Computed values

1. La3Te2S in P-3m1, (11-20) surface, 8.6 Å film: DFT (PBEsol) surface energy per unit area 0.9 J/m2
2. Sr2ZnNAs in P2_1/m, (010)-oriented surface, film 8.0 angstroms in thickness: DFT (r2SCAN) surface energy per unit area 1.0 J/m2
3. CuClI in P-1, (010)-oriented surface, film 11.7 angstroms in thickness: DFT (PBEsol) surface energy per unit area 0.4 J/m2
4. Rb2AgPS4 in P-1, (100)-oriented surface, film 11.5 angstroms in thickness: HSEsol (remark: doubtful: it includes the strain energy of another functional's geometry) surface energy per unit area 0.2 J/m2
5. RbHg2InTe4 (rubidium mercury indium telluride) in I222, (010)-oriented surface, film 8.8 angstroms in thickness: PET-MAD-S 1.6 (machine-learned potential) surface energy per unit area 0.1 J/m2
6. Mn-Fe compound MnFe4 in R-3m, (0001)-oriented surface, film 12.1 angstroms in thickness: SevenNet-l3i5 (machine-learned potential) surface energy per unit area 2.4 J/m2
7. NbPtSi (niobium platinum silicide) in Pnma, (010)-oriented surface, film 5.7 angstroms in thickness: DFT (PBEsol) surface energy per unit area 2.6 J/m2
8. Hf-Ta-Ru compound Hf2TaRu in P4/mmm, (110)-oriented surface, film 11.3 angstroms in thickness: r²SCAN+SOC surface energy per unit area 2.2 J/m2
9. CsRb2MgBr5 in Immm, (100) surface, 10.5 Å film: MACE-MPA-0 (machine-learned potential) surface energy per unit area 0.1 J/m2
10. Y-Sc compound YSc8 in I4/mmm, (110)-oriented surface, film 13.8 angstroms in thickness: DFT (r2SCAN) surface energy per unit area 1.2 J/m2
11. NaO in Immm, (010) surface, 12.1 Å film: rev-vdW-DF2 (remark: doubtful: it includes the strain energy of another functional's geometry) surface energy per unit area 0.6 J/m2
12. Cs2Sb (cesium antimonide) in Pnma, (010)-oriented surface, film 9.5 angstroms in thickness: DFT (PBEsol) surface energy per unit area 0.2 J/m2
13. Hf-Zr-Ag compound HfZr2Ag in P4/mmm, (110)-oriented surface, film 8.9 angstroms in thickness: DFT-LDA (remark: doubtful: it includes the strain energy of another functional's geometry) surface energy per unit area 2.0 J/m2
14. Fe2P2O7 in P2_1/c, (010)-oriented surface, film 4.9 angstroms in thickness: CHGNet 0.3.0 (machine-learned potential) surface energy per unit area 0.4 J/m2
15. Ti-Co-Pd compound Ti4Co3Pd in R-3m, (11-20)-oriented surface, film 4.2 angstroms in thickness: DFT (r2SCAN) (remark: doubtful) surface energy per unit area 1.9 J/m2
16. HT-TiPtGe, (010)-oriented surface, film 3.9 angstroms in thickness: PET-MAD-S 1.6 (machine-learned potential) surface energy per unit area 1.8 J/m2